First-principles data

With HISS, we obtain for an N dangling bond (backed by three Ga) near the interface of Al2SiO5 on GaN(0001) (1.1 Å into the GaN from interface 2, the N face, (000-1), of GaN against Al2SiO5, total charge 0, reaction: N-H + H′2 → N-H′ + HH′) (remark: one path at one site in one model; not checked against measurements) an activation barrier in the forward direction of 1.66 eV, a reverse activation energy of 1.66 eV and a total-energy change from initial to final state of 0.00 eV. With RPBE, we obtain for an intact Si–O bond close to the SiO2/polar-face 4H-SiC interface (1.7 Å into the amorphous SiO2 from interface 1, the Si face, (0001), of 4H-SiC against SiO2, total charge 0, reaction: among the atoms of Si-O + HF, a step that breaks F-H and forms Si-F and O-H) (remark: one path at one site in one model; a more direct path may be much lower; not checked against measurements) an activation barrier in the forward direction of 0.92 eV and a reverse activation energy of 0.19 eV. With RPBE, we obtain for an In dangling bond (backed by two P and one O) near the interface of Al2O3 on In-terminated InP(001) (0.4 Å into the InP from interface 2, the lower cation-terminated (001) face of InP against Al2O3, total charge 0, reaction: In-H → H in one of that atom's back bonds) (remark: one path at one site in one model; the bonds that change differ from those named; not checked against measurements) an activation barrier in the forward direction of 1.16 eV. Calculations on Si• with Ge, O and Si back bonds near the interface of HfO2/SiO2 on Si0.75Ge0.25(001) coherently strained to Si (0.6 Å into the Si0.75Ge0.25 from interface 1, the upper (001) face of Si0.75Ge0.25 against SiO2, total charge 0, reaction: Si-F → bare Si + F in a nearby bond) with RPBE (remark: one path at one site in one model; the bonds that change differ from those named; a higher saddle may be missing; more than one step, with one saddle converged; not checked against measurements) yield an activation barrier in the forward direction of 2.87 eV and a reverse activation energy of 0.65 eV. Calculations on Si dangling bond back-bonded to two Si and one O near the HfSiO4/Si(001) interface (0.6 Å into the Si from interface 2, the lower (001) face of Si against HfSiO4, total charge 0, reaction: Si-H → H in one of that atom's back bonds) with HISS (remark: one path at one site in one model; the same calculation in HSE06 missed its lab check) yield an activation barrier in the forward direction of 2.30 eV, a reverse activation energy of 0.18 eV and a total-energy change from initial to final state of 2.12 eV. Calculations on an O vacancy near the interface of amorphous Al2O3 on SnO(001) (1.7 Å into the amorphous Al2O3 from interface 1, total charge 0, reaction: the O vacancy + H2 → 2 H on its cations) with r2SCAN+rVV10 (remark: one path at one site in one model; not checked against measurements) yield an activation barrier in the forward direction of 0.77 eV, a reverse activation energy of 1.57 eV and a total-energy change from initial to final state of -0.80 eV. With HISS, we obtain for a normal Ge-Ge bond near the interface between nitrided GeO2 and Ge(001) (1.1 Å into the Ge from interface 2, total charge 0, reaction: among the atoms of Ge-Ge + NH3, a step that breaks Ge-N, Ge-Ge and N-H and forms Ge-H, Ge-H, Ge-O and Ge-N) (remark: one path at one site in one model; a more direct path may be much lower; an end point may not be fully relaxed; more than one step, with one saddle converged; the path dips below its start; not checked against measurements) an activation barrier in the forward direction of 2.07 eV. Calculations on a Si dangling bond back-bonded to three Si atoms near the Al2O3/Si(001) interface (0.5 Å into the Si from interface 2, the lower (001) face of Si against Al2O3, total charge 0, reaction: Si-H → H in one of that atom's back bonds) with RPBE (remark: one path at one site in one model; the same calculation in HSE06 missed its lab check) yield an activation barrier in the forward direction of 1.54 eV, a reverse activation energy of 0.25 eV and a total-energy change from initial to final state of 1.29 eV.